formula; symmetry; case; method; remark; result; observed
(111)-oriented AuSn₂ surface; Fm-3m, cubic; 11.5-Å-thick slab; LDA; doubtful; DOS near E_F (about ±0.2 eV) 0.415 states/eV per atom; -
(11-20)-oriented ordered NiAs₀.₅Sb₀.₅ surface; P-6m2, hexagonal; 9.4-Å-thick slab; PBEsol; -; DOS near E_F (about ±0.2 eV) 0.637 states/eV per atom; -
(11-20)-oriented TiSnSe surface; P3m1, trigonal; 5.0-Å-thick slab; LDA; -; DOS near E_F (about ±0.2 eV) 1.030 states/eV per atom; -
WSiC2; P63mc; -; r²SCAN+SOC; -; DOS near E_F (about ±0.2 eV) 0.321 states/eV per atom; -
HfZrAu4; C2/m; (100) surface, 4.4 Å film; PBE; -; DOS near E_F (about ±0.2 eV) 0.991 states/eV per atom; -
Mn2P; P-62m; (10-10) surface, 10.4 Å film; PBEsol; -; "DOS near E_F (about ±0.2 eV) 0.883 states/eV per atom; spin polarisation near the Fermi level 12.91 %; maximum local spin moment 2.497 Bohr magnetons"; -
(100)-oriented rutile-type iridium oxide surface; -; 6.7-Å-thick slab; PBE; -; DOS near E_F (about ±0.2 eV) 0.779 states/eV per atom; -
TiNbO4; Cmmm; (100) surface, 6.6 Å film; PBE; -; DOS near E_F (about ±0.2 eV) 0.476 states/eV per atom; -
Be3Cu; C2/m; (001) surface, 19.3 Å film; LDA; -; DOS near E_F (about ±0.2 eV) 0.153 states/eV per atom; -
ordered NiSe₀.₅Te₀.₅; R3m, rhombohedral; freestanding sheet, 3 monolayers; PBE+D3(BJ); -; DOS near E_F (about ±0.2 eV) 0.751 states/eV per atom; -
(110)-oriented Hf₃TiCN₃ surface; P4mm, tetragonal; 6.8-Å-thick slab; PBE; doubtful; DOS near E_F (about ±0.2 eV) 0.222 states/eV per atom; -
(100)-oriented CuAl₅ surface; Cmmm, orthorhombic; 7.9-Å-thick slab; PBE; -; DOS near E_F (about ±0.2 eV) 0.406 states/eV per atom; -
murashkoite (iron monophosphide); -; -; PBEsol; not the ground state; "DOS near E_F (about ±0.2 eV) 0.454 states/eV per atom; spin polarisation near the Fermi level -41.09 %; maximum local spin moment 0.376 Bohr magnetons"; ordered moment 0.46 μB (for Fe, 4.2 K, Fe I site)
(100)-oriented AgIn surface; C2/m, monoclinic; 14.4-Å-thick slab; WC; doubtful; DOS near E_F (about ±0.2 eV) 0.333 states/eV per atom; -
(100)-oriented ThCu₂Si₂ surface; I4/mmm, tetragonal; 6.1-Å-thick slab; LDA; doubtful; DOS near E_F (about ±0.2 eV) 0.660 states/eV per atom; -
ZrPt; -; (001)-cut slab, with a thickness of about 8 Å; PBE; -; DOS near E_F (about ±0.2 eV) 0.811 states/eV per atom; -